DFT results

According to DFT (r2SCAN), Ba₃P₆O₆N₈ (P3̄) has a bulk elastic modulus of 96 GPa.
At the DFT (r2SCAN) level, CaInGa (P6̄m2) shows an imaginary dielectric function ε_2 (interband only) at 3 eV of 17 and an imaginary dielectric function ε_2 (interband only) at 5 eV of 4.1.
At the r2SCAN shifted to the HSE06 gap level, NaHF2 (Pnnm) shows a real part of the refractive index for E ∥ a at 589 nm of 1.34, a n_b(589 nm) of 1.31 and an index of refraction along c at a wavelength of 589 nm of 1.29. Experimentally, NaHF2 (R-3m) has a refractive index of 1.26 (at 589 nm, middle principal value) and a refractive index of 1.33 (single crystal, at 589 nm, along c).
At the r2SCAN + spin-orbit coupling level, CeCdAsN (P4/nmm) shows a spin-orbit-induced spin splitting in the valence band of 0.00 meV, an α (VB spin splitting) of 0.00 eV Å, an energy separation of the spin-split conduction bands of 0.00 meV and a CB spin-splitting coefficient α of 0.00 eV Å.
According to DFT (r2SCAN), AuAsO₄ (I4̄) has a modulus of rigidity (G) of 36.9 GPa, an E of 91.2 GPa, a Poisson ratio (ν) of 0.24, a density ρ of 6.85 g/cm^3, a bulk modulus (K) of 54.8 GPa and a universal anisotropy index A^U of 2.7.
At the r2SCAN+rVV10 level, C₁₂H₁₆Br₂N₂Na₂O₇S₂ (C2) shows a computed E_g^dir of 3.54 eV.
According to DFT (r2SCAN), CaCd2 (Imma) has a Cd–Cd nearest-neighbor distance of 2.85 angstrom and a shortest Ca–Cd bond length of 3.34 angstrom.
According to DFT (r2SCAN), Ta₂VAu₂ (I4/mmm) has a 450 nm reflectance of 55 %, a 550 nm reflectance of 52 %, a 633 nm reflectance of 51 % and a 650 nm reflectance of 51 %.